Computed values

* Al(N(CH3)2)2I adsorbed on Al/Cu-terminated η2-CuAl(001) (axes b < c < a): rev-vdW-DF2 zero-point energy change on adsorption 0.06 eV, work function change on adsorption (one adsorbate per 1.23 nm²) 0.19 eV, highest harmonic wavenumber of the adsorbate 3017 cm-1